First-principles data

W_4 cluster on α-cristobalite SiO2(101) functionalized with F at 4.9 per nm² by r2SCAN+rVV10 (remark: this method missed its lab check; reactions weren't searched for, so a lower one may exist) -> energy of a form that breaks surface bonds, relative to the lowest intact form -2.85 eV
cluster of 6 Ti atoms on Si(111) with each top Si atom bonded to one CH3 by r2SCAN+rVV10 (remark: this method missed its lab check; reactions weren't searched for, so a lower one may exist) -> energy of a form that breaks surface bonds, relative to the lowest intact form -2.45 eV
a 4-atom Mo cluster on Ag(111) by r2SCAN+rVV10 (remark: this method missed its lab check; reactions weren't searched for, so a lower one may exist) -> energy of a form that breaks surface bonds, relative to the lowest intact form -0.94 eV
Ir_2 cluster on the clean m-HfO2(-111) surface by r2SCAN+rVV10 (remark: this method missed its lab check; reactions weren't searched for, so a lower one may exist) -> energy of a form that breaks surface bonds, relative to the lowest intact form -0.13 eV
4-atom rhodium nucleus on the clean TiC(100) surface by r2SCAN+rVV10 (remark: this method missed its lab check; reactions weren't searched for, so a lower one may exist) -> energy of a form that breaks surface bonds, relative to the lowest intact form -0.23 eV
6-atom iridium nucleus on the clean GaN(10-10) surface by r2SCAN+rVV10 (remark: this method missed its lab check; reactions weren't searched for, so a lower one may exist) -> energy of a form that breaks surface bonds, relative to the lowest intact form -0.46 eV
Ru_3 on NH-terminated TiN(111), NH filling every site of the next N layer by r2SCAN+rVV10 (remark: an idealized termination; this method missed its lab check; reactions weren't searched for, so a lower one may exist) -> energy of a form that breaks surface bonds, relative to the lowest intact form -1.90 eV
cluster of 6 Rh atoms on the clean β-Si3N4(0001) surface by r2SCAN+rVV10 (remark: the surface is metastable, as it has a lower form; this method missed its lab check; reactions weren't searched for, so a lower one may exist) -> energy of a form that breaks surface bonds, relative to the lowest intact form -0.33 eV
a 4-atom W cluster on θ-TaN(0001), with a full layer of NH in the places of the next N by GGA-PBEsol (remark: an idealized termination; the same calculation in r2SCAN+rVV10 missed its lab check; reactions weren't searched for, so a lower one may exist) -> energy of a form that breaks surface bonds, relative to the lowest intact form -4.39 eV
6-atom W nucleus on F-covered α-Al2O3(0001) with an areal density of 15.3 bridging F atoms per nm² by r2SCAN+rVV10 (remark: this method missed its lab check; reactions weren't searched for, so a lower one may exist) -> energy of a form that breaks surface bonds, relative to the lowest intact form -0.93 eV
Fe_5 on single-layer MoS2 by r2SCAN+rVV10 (remark: this method missed its lab check; reactions weren't searched for, so a lower one may exist) -> energy of a form that breaks surface bonds, relative to the lowest intact form -1.03 eV
2-atom Au cluster on Ru(0001), with a full layer of H in fcc hollows by r2SCAN+rVV10 (remark: this method missed its lab check; reactions weren't searched for, so a lower one may exist) -> energy of a form that breaks surface bonds, relative to the lowest intact form -0.63 eV
a 5-atom W cluster on bare α-MoO3(010) by r2SCAN+rVV10 (remark: this method missed its lab check; reactions weren't searched for, so a lower one may exist) -> energy of a form that breaks surface bonds, relative to the lowest intact form -1.29 eV
Ru5 adsorbed on single-layer 1T-HfS2 by r2SCAN+rVV10 (remark: this method missed its lab check; reactions weren't searched for, so a lower one may exist) -> energy of a form that breaks surface bonds, relative to the lowest intact form -1.64 eV
Cu5 adsorbed on single-layer 1T-SnS2 by r2SCAN+rVV10 (remark: this method missed its lab check; reactions weren't searched for, so a lower one may exist) -> energy of a form that breaks surface bonds, relative to the lowest intact form -3.02 eV